First-principles data

| formula | symmetry | case | theory | remark | λ<sub>e</sub>-ph | electron mean free path at room temperature [nm] | observed |
|---|---|---|---|---|---|---|---|
| alpha-zirconium | - | strained +4.5% in shear between [11-20] and [0001] | DFT (r2SCAN) | - | 0.604 | 3.387 | unstrained Zr (P63/mmc): electron–phonon coupling constant 0.41 (empirical value) |
| trigonal GaAl<sub>2</sub>N<sub>2</sub>P | P3m1, #156 | under uniaxial strain of -2.25% in the [11-20] direction | DFT (PBEsol) | - | 0.318 | 12.80 | - |
| rhombohedral ordered GaTe<sub>0.5</sub>Se<sub>0.5</sub> | R-3m, #166 | strained +1.5% in shear between [11-20] and [1-100] | DFT (PBEsol) | - | 0.806 | 5.395 | - |
| orthorhombic zirconium digermanide (ZrGe<sub>2</sub>) | Fddd, #70 | - | DFT (r2SCAN) | - | 0.431 | 9.109 | - |
| orthorhombic TiNiAl<sub>4</sub> | Amm2, #38 | - | DFT (r2SCAN) | - | 0.330 | 6.748 | - |
| orthorhombic TaMo<sub>2</sub> | Cmcm, #63 | - | DFT (r2SCAN) | - | 0.269 | 16.01 | - |
| orthorhombic NbCu | Pmmn, #59 | - | DFT (r2SCAN) | - | 0.576 | 4.978 | - |
| Ta2WMoP4 | Pmm2, #25 | - | DFT (r2SCAN) | - | 0.295 | 7.377 | - |
| orthorhombic SrAuZn | Imma, #74 | - | DFT (r2SCAN) | - | 0.951 | 3.178 | - |
| orthorhombic ordered Ba<sub>0.5</sub>Sr<sub>0.5</sub>Zn<sub>2</sub> | Imm2, #44 | - | DFT (r2SCAN) | - | 0.607 | 4.040 | - |
| tetragonal SrCuO<sub>2</sub> | - | under uniaxial strain of +2.4% in the [110] direction | DFT (PBEsol) | - | 0.155 | 18.33 | - |
| V3B4 | Immm | - | DFT (r2SCAN) | - | 0.280 | 9.809 | - |
| monoclinic RuCu<sub>2</sub>Al<sub>2</sub> | Cm, #8 | - | DFT (r2SCAN) | - | 0.282 | 7.623 | - |
| Nb6IrSn | Pm-3 | - | DFT (PBEsol) | doubtful | 1.279 | 1.201 | - |
| NbO-type tungsten mononitride | - | - | DFT (r2SCAN) | - | 0.562 | 6.474 | - |
| TaIr7 | Fm-3m | - | DFT (r2SCAN) | - | 0.503 | 6.654 | - |
| cubic dititanium carbide (Ti<sub>2</sub>C) | Fd-3m, #227 | - | DFT (PBEsol) | - | 0.147 | 11.43 | - |
| orthorhombic VMoSi | Ima2, #46 | - | DFT (r2SCAN) | - | 0.604 | 2.670 | - |
| Ga2NP | P3m1 | +1.2% biaxial strain in the (10-10) plane | DFT (r2SCAN) | doubtful | 0.141 | 32.42 | - |
| Mo2Al | Cmcm | - | DFT (r2SCAN) | - | 0.452 | 6.254 | - |
| Al2Rh | C2/m | - | DFT (r2SCAN) | - | 0.774 | 4.957 | - |
| rock-salt TiN | Fm-3m | - | DFT (PBEsol) | - | 0.672 | 4.350 | - |
| monoclinic TiCu<sub>2</sub>Al<sub>3</sub> | Pm, #6 | - | DFT (r2SCAN) | - | 0.285 | 10.91 | - |
| cubic LiNiAl<sub>2</sub> | Fm-3m, #225 | - | DFT (PBEsol) | - | 0.223 | 21.67 | - |
| cubic Ta<sub>3</sub>Mo | Fm-3m, #225 | - | DFT (PBEsol) | - | 0.621 | 5.709 | - |
| orthorhombic Ru<sub>2</sub>NiAl<sub>3</sub> | Cmmm, #65 | at the lattice parameters of Ru<sub>2</sub>PtAl<sub>3</sub> | DFT (PBEsol) | - | 0.120 | 27.13 | - |
| cubic IrCuAl<sub>2</sub> | Fm-3m, #225 | - | DFT (r2SCAN) | - | 0.596 | 9.731 | - |
| cubic MgAuSb | F-43m, #216 | at the lattice parameters of MgPtSb | DFT (PBEsol) | - | 0.156 | 21.69 | - |
| orthorhombic ordered Hf<sub>0.5</sub>Ti<sub>0.5</sub>C | Pmmn, #59 | at the lattice parameters of HfZrC<sub>2</sub> | DFT (r2SCAN) | - | 0.398 | 8.466 | - |
| orthorhombic Ti<sub>2</sub>TaAl<sub>3</sub> | Pmmm, #47 | - | DFT (r2SCAN) | - | 0.410 | 7.263 | - |
| VW3CN3 | Amm2 | on the lattice of NbW3CN3 | DFT (PBEsol) | - | 0.549 | 4.924 | - |
| TiRh2Zn | Fm-3m | - | DFT (PBEsol) | - | 0.072 | 33.84 | - |